DFT results

compound; space group; case; functional; mean radial shift ⟨Δr⟩ of the defect's first neighbours (negative if inward) [angstrom]; largest displacement of a host atom [angstrom]
tetragonal ordered Cd0.25Zn0.75Te; P-4m2; neutral zinc-site vacancy (site 1 of 2), simulation box of 32 atoms; DFT (r2SCAN); -0.119; 0.124
monoclinic ordered ZnSe0.125Te0.875; Cm; neutral zinc-site vacancy (site 4 of 6), simulation box of 32 atoms; DFT (r2SCAN); -0.064; 0.099